Ni3S in #63 | DFT (PBEsol) | crystal density: 7.686 g/cc | ⟨d_NN⟩: 2.140 Å | lattice parameter along the a axis: 6.687 Å | lattice parameter b: 5.006 Å | length of lattice vector c: 5.373 Å | mean bond length between the Ni site and its 2 nearest neighbours: 2.150 Å
MgSnP2O8 in #12 | WC (remark: doubtful: it includes the strain energy of another functional's geometry) | formation energy from the elements: -2.17 eV/atom
ZnPtSn in #216 | PET-MAD-S 1.6 (machine-learned potential) | formation energy from the elements: -0.48 eV/atom
TaNb3Mo2C3 in #156 | r2SCAN meta-GGA | crystal density: 9.407 g/cc | ⟨d_NN⟩: 2.159 Å | lattice parameter along the a axis: 3.110 Å | length of lattice vector c: 14.49 Å | mean bond length between the Mo site and its 3 nearest neighbours: 2.127 Å
Rb3LaBr6 in R-3 | mTASK | theoretical bandgap energy: 5.57 eV
SrAu2Al2 in #139 | r2SCAN meta-GGA | theoretical bandgap energy: 0.00 eV
SrPbTi2O6 in Pmm2 | r2SCAN meta-GGA | crystal density: 6.532 g/cc | ⟨d_NN⟩: 2.018 Å | lattice parameter along the a axis: 3.895 Å | lattice parameter b: 7.807 Å | mean bond length between the Sr site and its 8 nearest neighbours: 2.684 Å
Cu2CdGeTe2Se2 in #5 | HSE06 hybrid DFT | cell volume per atom: 26.0 Å³/atom